Compound  Symmetry  System  Functional  Remark  Result
monoclinic zirconium(IV) oxide  -  Zn dopant on a Zr site, net spin moment: 1 μB for charge -1, 0 μB for charge -2  r2SCAN  one charge is never the lowest (negative U); the host also self-traps holes; from an extrapolated curve; such barriers missed their lab check, and real ones can be far lower  classical barrier for hole capture at charge state -2 (configuration-coordinate diagram) 0.03 eV; Marcus activation energy for hole capture by the defect in charge state -2 0.06 eV
(OH + H)/Si(100)-(2×1) (one pair per dimer, all OH on one side of the row)  -  surface Si atom (bonded to H and 2 Si, and to Ge of the adsorbate; 1.5 Å below the adsorbate-free surface's top heavy atom) beside reacted GeCl4 (split into Cl3Ge (on Si) and Cl (on Si)), surface concentration Γ = 0.85 nm⁻²  HSE06 ΔSCF on r²SCAN+rVV10 geometries  its lab check passed, but had no case like this; the surface is metastable, as it has a lower form; includes a rearrangement of the slab; other products may be lower  BE(Si 2p3/2) relative to E<sub>vac</sub> of the surface prior to adsorption (single-line experimental calibration) 104.35 eV; ΔBE(Si 2p3/2) vs. the substrate peak 0.67 eV
rutile GeO2  P42/mnm  Mn on Ge's site, charge -1, spin 2, about D2h symmetry  DD-PBE0 on HSE06 geometries  -  spin population summed over all Ge atoms 0.04 electrons; spin population summed over all Mn atoms 3.73 electrons; spin population summed over all O atoms 0.24 electrons
gaseous SiEtF3  -  name: ethyltrifluorosilane  binary-encounter-Bethe (BEB) theory on G0W0 levels//ωB97X-D3(BJ)  not checked against measurements  electron energy at the ionization cross section maximum 94 eV
vacant O site near the boundary between non-crystalline La<sub>2</sub>O<sub>3</sub> and non-crystalline SiO<sub>2</sub>  -  site in the amorphous La<sub>2</sub>O<sub>3</sub> film, 3.1 Å off interface 1, CN = 4 (La)  HSE06  one site in one model; the glass itself may hold the carrier; a lower structure may be missing; this method missed its lab check  (+2/+1) charge transition level above the a-La<sub>2</sub>O<sub>3</sub> VBM 3.81 eV; E<sub>C</sub> − E<sub>t</sub> (+2/+1, a-La<sub>2</sub>O<sub>3</sub>) 0.91 eV; (+2/+1) charge transition level above the a-SiO<sub>2</sub> VBM 5.92 eV; E<sub>C</sub> − E<sub>t</sub> (+2/+1, a-SiO<sub>2</sub>) 1.55 eV
clean Cu(111)  -  N atom (bonded to 2 H and C, and to Cu of the surface) of intact adsorbed (3-aminopropyl)triethoxysilane, surface concentration Γ = 0.67 nm⁻²  PBEsol ΔSCF on r²SCAN+rVV10 geometries  its lab check passed, but had no case like this  N 1s BE (vs. E<sub>F</sub>, one-point calibration to experiment) 399.70 eV
reaction Ni(CH2CHCH2)(Cp)* → Ni(CH2CHCH2)* + (Cp)* on Ni-terminated δ-Ni2Si(100) (axes b < a < c) precovered with 1.9 CH2CHCH2 per nm²  -  surface cell area 1.05 nm²  harmonic transition-state theory on optB88-vdW//rev-vdW-DF2  the same calculation in rev-vdW-DF2 missed its lab check on clean surfaces' barriers; the layer rearranges into a higher form than its reference, and a lower one may exist; may be too fast, as any rise to the separated fragments isn't counted  log10 of the reactive uptake coefficient at 300 °C, excluding site blocking by the layer 0.0
cubic yttrium sesquioxide  -  Ni dopant on an Y site, charge -1, spin 1, on the Y site with 6 O at a mean 2.28 Å, about S6 symmetry, nucleus: O with 3 Y at 2.22 to 2.29 Å and 1 Ni at 2.24 Å, 2.24 Å from the atom with the most spin, mean of 6 alike  r²SCAN on HSE06 geometries  in a test radical the isotropic part was over 25% off the all-electron value  Fermi contact hyperfine coupling a<sub>iso</sub> of ¹⁷O -15.3 MHz; anisotropic ¹⁷O hyperfine coupling constant b (A∥ = a + 2b) -4.33 MHz